Calculated properties

Ta2WRh (P4/mmm) / r2SCAN meta-GGA / interband ε2 at 0.5 eV: 57 / interband ε2 at 0.75 eV: 44 / interband ε2 at 1 eV: 37 / interband ε2 at 1.25 eV: 39 / interband ε2 at 1.5 eV: 36 / interband ε2 at 2 eV: 40
RhPt3 (Pm-3m) / r2SCAN meta-GGA / interband ε2 at 0.5 eV: 91 / interband ε2 at 0.75 eV: 63 / interband ε2 at 1 eV: 51 / interband ε2 at 1.25 eV: 41 / interband ε2 at 1.5 eV: 34 / interband ε2 at 2 eV: 25
Sr2Pd3Au (R-3m) / r2SCAN meta-GGA / interband ε2 at 0.5 eV: 21 / interband ε2 at 0.75 eV: 25 / interband ε2 at 1 eV: 31 / interband ε2 at 1.25 eV: 27 / interband ε2 at 1.5 eV: 18 / interband ε2 at 2 eV: 22
HgAs2 (C2/m) / r2SCAN+rVV10 / interband ε2 at 3 eV: 18 / interband ε2 at 5 eV: 9.4
LaRuPd2Ga4 (R-3m) / r2SCAN meta-GGA / interband ε2 at 3 eV: 11 / interband ε2 at 5 eV: 9.2
SrCuZnGa2 (I-4m2) / r2SCAN meta-GGA / interband ε2 at 3 eV: 12 / interband ε2 at 5 eV: 5.9
TaNbO4 (P2/c) / r2SCAN meta-GGA / interband ε2 at 3 eV: 3.9 / interband ε2 at 5 eV: 5.6
Ca2Mg6Zn3 (P-62m) / r2SCAN meta-GGA / interband ε2 at 0.5 eV: 113 / interband ε2 at 0.75 eV: 53 / interband ε2 at 1 eV: 48 / interband ε2 at 1.25 eV: 25 / interband ε2 at 1.5 eV: 15 / interband ε2 at 2 eV: 5.6
Ga4SnBi (F-43m) / r2SCAN meta-GGA / interband ε2 at 0.5 eV: 248 / interband ε2 at 0.75 eV: 110 / interband ε2 at 1 eV: 95 / interband ε2 at 1.25 eV: 50 / interband ε2 at 1.5 eV: 46 / interband ε2 at 2 eV: 20
Pt4B3 (C2/c) / r2SCAN meta-GGA / interband ε2 at 0.5 eV: 78 / interband ε2 at 0.75 eV: 43 / interband ε2 at 1 eV: 31 / interband ε2 at 1.25 eV: 27 / interband ε2 at 1.5 eV: 28 / interband ε2 at 2 eV: 21
YRhInAl4 (P4/mmm) / r2SCAN meta-GGA / interband ε2 at 3 eV: 18 / interband ε2 at 5 eV: 11
Tb4PdGa12 (Im-3m) / r2SCAN meta-GGA / interband ε2 at 3 eV: 17 / interband ε2 at 5 eV: 7.6
La3Rh2Zn2Si4 (Immm) / r2SCAN meta-GGA / interband ε2 at 0.5 eV: 44 / interband ε2 at 0.75 eV: 30 / interband ε2 at 1 eV: 27 / interband ε2 at 1.25 eV: 25 / interband ε2 at 1.5 eV: 17 / interband ε2 at 2 eV: 19
Ca2PtGa7 (P-4m2) / r2SCAN meta-GGA / interband ε2 at 0.5 eV: 42 / interband ε2 at 0.75 eV: 34 / interband ε2 at 1 eV: 28 / interband ε2 at 1.25 eV: 22 / interband ε2 at 1.5 eV: 19 / interband ε2 at 2 eV: 28
Ti3GeO (Cmcm) / r2SCAN meta-GGA / interband ε2 at 0.5 eV: 65 / interband ε2 at 0.75 eV: 46 / interband ε2 at 1 eV: 36 / interband ε2 at 1.25 eV: 31 / interband ε2 at 1.5 eV: 26 / interband ε2 at 2 eV: 20
RbCuPtSe3 (P21/m) / r2SCAN+rVV10 / interband ε2 at 0.5 eV: 1.6 / interband ε2 at 0.75 eV: 1.8 / interband ε2 at 1 eV: 4.5 / interband ε2 at 1.25 eV: 6.5 / interband ε2 at 1.5 eV: 11 / interband ε2 at 2 eV: 9.7
SmPt3B (P4mm) / r2SCAN meta-GGA / interband ε2 at 3 eV: 17 / interband ε2 at 5 eV: 7.2
La2Zn5In3 (Ibam) / r2SCAN meta-GGA / interband ε2 at 0.5 eV: 47 / interband ε2 at 0.75 eV: 28 / interband ε2 at 1 eV: 26 / interband ε2 at 1.25 eV: 24 / interband ε2 at 1.5 eV: 22 / interband ε2 at 2 eV: 23
Ca2AgIn7 (P-4m2) / r2SCAN meta-GGA / interband ε2 at 0.5 eV: 33 / interband ε2 at 0.75 eV: 28 / interband ε2 at 1 eV: 36 / interband ε2 at 1.25 eV: 33 / interband ε2 at 1.5 eV: 33 / interband ε2 at 2 eV: 31
Zr5CuPb3 (P63/mcm) / r2SCAN meta-GGA / interband ε2 at 3 eV: 14 / interband ε2 at 5 eV: 13
Ba2PtAs3 (Fmmm) / r2SCAN+rVV10 / interband ε2 at 0.5 eV: 33 / interband ε2 at 0.75 eV: 12 / interband ε2 at 1 eV: 8.9 / interband ε2 at 1.25 eV: 10 / interband ε2 at 1.5 eV: 9.5 / interband ε2 at 2 eV: 14
Cu8TeS5 (F-43m) / r2SCAN meta-GGA / interband ε2 at 3 eV: 3.1 / interband ε2 at 5 eV: 9.6
Rh3In2Sn (P-3m1) / r2SCAN meta-GGA / interband ε2 at 0.5 eV: 25 / interband ε2 at 0.75 eV: 19 / interband ε2 at 1 eV: 15 / interband ε2 at 1.25 eV: 12 / interband ε2 at 1.5 eV: 11 / interband ε2 at 2 eV: 15
Hf (Cmcm) / r2SCAN meta-GGA / interband ε2 at 3 eV: 16 / interband ε2 at 5 eV: 8.4